Q: What does optB86b-vdW on r2SCAN geometries give for Ru in an interstitial position in tetragonal WSi₂ [I4/mmm] (remark: not checked against measurements; may not be converged with the cell's size)?
A: The heat of solution of Ru from bulk ruthenium is 5.02 eV.

Q: What does scalar-relativistic r2SCAN give for an isolated pair of neutral Br and Y atoms (lowest electronic state found)?
A: The E_HOMO at R = 0.3 Å is -1.77 eV, the E_HOMO at R = 0.35 Å is -4.48 eV, the E_HOMO at R = 0.4 Å is -4.42 eV, the E_HOMO at R = 0.45 Å is -4.06 eV, the E_HOMO at R = 0.5 Å is -3.76 eV and the E_HOMO at R = 0.6 Å is -4.55 eV.

Task: estimate the r2SCAN result for the fcc Ir(111)/H (6.9 atoms/nm²)/fcc Ir(111) interface (sequence from the lowest layer up, close-packed rows parallel, top and bottom leads aligned) (remark: this method missed its lab check; an idealized interface).
Answer: lowest work of separation over all cuts 4.11 J m-2

Q: What does transition-state theory on r2SCAN+rVV10 give for tricarbonyl(2,3-dimethylbutadiene)ruthenium adsorbed on a full inhibitor layer of bis(dimethylamino)dimethylsilane (bound by SiMe2(NMe2)2 → SiC4H12N* + C2H6N*; 1.1 per nm²) on clean TiN(100) surface (lateral cell area: 1.78 nm²) (remark: not checked against measurements; with estimated vibrations)?
A: The Arrhenius E_des for intact molecular desorption at 250 °C is 1.08 eV, the log10 of the frequency factor for molecular desorption in s⁻¹ at 250 °C is 20.4, the 150 °C rate constant for desorption as the intact molecule, as log10(k/s⁻¹) is 7.5, the 250 °C rate constant for desorption as the intact molecule, as log10(k/s⁻¹) is 10.0 and the 350 °C rate constant for desorption as the intact molecule, as log10(k/s⁻¹) is 11.7.

Q: What does optB86b-vdW on r2SCAN geometries give for Co dissolved in hexagonal MoP [P6̄m2] (element-rich limits at μi = μi(pure element) or where a vacancy formation energy reaches zero, other compounds neglected) (remark: the same calculation in r2SCAN missed its lab check; this route is in doubt)?
A: The Mo-rich equilibrium activation enthalpy of diffusion via V_P, with its most stable site as the zero of energy is 3.75 eV and the Q (V_P mechanism, equilibrium, P-rich, from the most stable site) is 7.86 eV.

Q: What does rev-vdW-DF2 give for the reaction CFO* → CO* + F* on Co(0001) (remark: this method missed its lab check)?
A: The forward barrier Ea,fwd, referenced to the adsorbed reactant is 0.24 eV.

Task: estimate the RPBE + harmonic transition-state theory on rescaled rev-vdW-DF2 geometries and vibrations result for inward diffusion of P at the Al-terminated Al3Ta(110) surface (1.4 P atoms/nm², from its most stable site on the surface to that 2.15 to 5 Å deep) (remark: not checked against measurements; the saddle leads to a state with a displaced host atom).
Answer: decimal logarithm of the rate constant k in reciprocal seconds at 200 °C -37.1, decimal logarithm of the rate constant k in reciprocal seconds at 300 °C -28.4 and decimal logarithm of the rate constant k in reciprocal seconds at 400 °C -22.3

Q: What does PBEsol ΔSCF on r2SCAN+rVV10 geometries give for a C atom (in C2H5O; bonded to 2 H, O and C) of reacted EtOH (split into C2H5O (on Ga) and H (on N)) on clean GaN(101̄0) surface (adsorbed at an areal density of 1.01/nm²) (remark: its lab check passed, but had no case like this; other products may be lower)?
A: The C 1s core ionization energy (relative to the vacuum level of the surface with no adsorbate, calibrated using one experimental peak) is 290.55 eV.

Q: What does r2SCAN give for orthorhombic Y₃Cu₄Si₄ [Immm] (r²SCAN geometry, a < b < c setting)?
A: The Sharvin conductance per unit area through the (001) plane is 0.180 ×10¹⁵ S/m², the Sharvin conductance per unit area through the (100) plane is 0.298 ×10¹⁵ S/m², the Sharvin conductance per unit area through the (010) plane is 0.228 ×10¹⁵ S/m², the Sharvin conductance per unit area through the (110) plane is 0.299 ×10¹⁵ S/m², the Sharvin conductance per unit area through the (101) plane is 0.292 ×10¹⁵ S/m² and the Sharvin conductance per unit area through the (011) plane is 0.231 ×10¹⁵ S/m².

Task: estimate the LC-ωPBE-D3(BJ)/SMD//B3LYP-D4 result for the rupture of the Si–N linkage of Si(NHSiH₃)(OH)₂–NHSiH₃ (a molecular model of silicon nitride) by HF and H₃O⁺ acting together in water (with 3 extra water molecules treated explicitly, 1 mol L⁻¹ preassembled etchant, via an associative pathway) (remark: this method missed its lab check; the change with temperature is unreliable; rough, as its top isn't a saddle; ωB97M-V's Si-N barriers are far below those from measured etch rates).
Answer: common logarithm of the transition-state theory (TST) rate per bond per second with 1 molar pre-associated etchant at 80 °C 6.5

Task: estimate the r2SCAN ΔSCF result for an In atom (with a share of the trapped electrons; neighbours O at 2.03, 2.23, 2.25, 2.25 and 2.30 Å; nearest metal Zn at 2.79 Å; 2.03 Å from the defect) at an O vacancy (charge 0; the missing O was bonded to 3 In and 1 Zn; nearest metals Zn at 1.6 Å, In at 2.0 Å, In at 2.2 Å, In at 2.4 Å and In at 3.6 Å) in In-Ga-Zn oxide (amorphous, 5:1:3 metal atomic ratio) (remark: not checked against measurements; a learned potential made the glass; it may ionize in a larger cell).
Answer: ΔBE(In 3d) relative to the In mean in the defect-free film -0.69 eV

Q: What does PBEsol ΔSCF on r2SCAN geometries give for a Zr–H defect pair (Zr_Hf–Hᵢ) in monoclinic HfO₂ (charge -1, atom: Hf with 1 H at 2.00 Å and 7 O at 2.05 to 2.30 Å, 2.0 Å from the defect) (remark: such values missed their lab check, which had only other elements; the frozen core may make Hf's shifts 10 to 20% too large)?
A: The Hf 4f core-electron binding energy shift (ΔCEBE) relative to the pristine lattice is -0.51 eV.

Task: estimate the RPBE//rev-vdW-DF2 result for N₂H₄/ε-TaN(101̄1) (N-terminated surface) (remark: the same calculation in rev-vdW-DF2 missed its lab check on binding energies).
Answer: harmonic free energy of adsorption at 10 Pa and 200 °C 0.16 eV, harmonic free energy of adsorption at 10 Pa and 300 °C 0.42 eV and harmonic free energy of adsorption at 10 Pa and 400 °C 0.68 eV

Q: What does r2SCAN give for Ti₅Al₂C₃ MAX phase (r2SCAN-optimized geometry)?
A: The resistivity–mean free path product for transport along a, constant-λ approximation is 13.8 ×10⁻¹⁶ Ω m², the ρλ along the c axis at constant λ is 74.6 ×10⁻¹⁶ Ω m² and the product of bulk resistivity and electron mean free path ρ0λ (constant λ, conductivity averaged over directions) is 18.9 ×10⁻¹⁶ Ω m².

Q: What does rev-vdW-DF2 give for the elementary step SiFI* → SiI* + F* on the Si-terminated (011) surface of MnP-type RhSi (axes b < a < c) (remark: not checked against measurements)?
A: The ΔEr (each adsorbed species calculated separately) is 0.08 eV.

Task: estimate the RPBE on r2SCAN+rVV10 geometries result for lone K atom on a substrate-free pristine 1T-SnS₂ single layer (remark: not checked against measurements; may not be converged).
Answer: out-of-plane migration barrier through the layer from the landing site 4.13 eV

Task: estimate the PBEsol on HSE06 geometries result for a Mg–vacancy defect pair (Mg_Si–Va_C) in 4H-SiC (4H polytype, charge +1, spin 1/2, on the hexagonal site of Si and the quasi-cubic site of C, about C1 symmetry, nucleus: C with 4 Si at 1.88 to 1.89 Å, 2.91 Å from the atom with the most spin, the 2nd highest in isotropic coupling's size of 3 such).
Answer: isotropic HFCC for ¹³C 8.14 MHz, axial component b of the carbon-13 hyperfine tensor (A∥ = a + 2b) 4.75 MHz and Voronoi spin population of the atom 0.044 electrons

Task: estimate the B2GP-PLYP-D3(BJ)//ωB97X-D3(BJ) result for ion-pair production in the gas phase (e + GeH(NH₂)₂ → Ge(NH₂)₂⁺ + H⁻ + e) (remark: not checked against measurements).
Answer: thermochemical reaction threshold ΔE(0 K) 9.25 eV

Q: What does r2SCAN+rVV10 with HSE06 band edges give for As substituting for Mo in rhombohedral MoS₂ (Δμi = 0 for all elements, relative to the elemental phases) (remark: not checked against measurements)?
A: The E_form (EF at midgap) is 5.46 eV and the most stable charge state with the Fermi level at midgap is -1 e.

Q: What does HSE06 on r2SCAN geometries give for an H atom (neighbours In at 1.87 Å (which has 5 O), In at 2.09 Å (4 O); nearest O at 2.65 and 2.73 Å) at an O vacancy holding one H (charge 0; as H on metal; the missing O was bonded to 1 In, 1 Ga and 1 Zn; nearest metals In at 1.9 Å, Zn at 2.0 Å, Ga at 2.3 Å, In at 2.8 Å and In at 3.5 Å) in InGaZnO₄ in the amorphous state (remark: not checked against measurements; a learned potential made the glass; it may ionize in a larger cell; this form is never the stable one in HSE06)?
A: The isotropic hyperfine constant A_iso of ¹H is 110 MHz, the principal hyperfine parameter Aii of ¹H (smallest in magnitude) is 104 MHz, the intermediate-magnitude principal value of the ¹H hyperfine tensor is 104 MHz and the largest-magnitude principal value of the ¹H hyperfine tensor is 122 MHz.

Q: What does r2SCAN give for wurtzite AlN containing 50 at.% yttrium relative to total cations (no applied stress, one SQS realization with cell contents Al₂₄Y₂₄N₄₈) (remark: not checked against measurements)?
A: The unit-cell parameter a is 3.515 Å and the cell length c is 5.165 Å.

Q: What does rev-vdW-DF2 give for solid Sn2F4 (molecules joined by long bonds, space group C2/c, 4 formula units per primitive cell)?
A: The calculated density is 4.849 g/cm³, the lattice constant along the unique axis is 4.932 Å and the lowest optic mode frequency at the Brillouin-zone centre is 35 cm-1.

Task: estimate the r2SCAN result for O interstitial in 1:3:6 (In:Ga:Zn) amorphous In-Ga-Zn oxide (defect charge -1, three O–Zn bonds of 1.96, 2.03 and 2.05 Å) (remark: a learned potential made the glass; a lower form of another sort isn't counted; the holes would rather be in the valence band).
Answer: Bader charge q_Bader of that O -0.97 e

Q: What does r2SCAN give for a free-standing 0.55 nm diameter [110] nanowire of Al3Sc [Pm-3m] (8 atoms per repeat, as Al6Sc2) (remark: another spin state competes)?
A: The N(EF) is 0.722 states/(eV atom).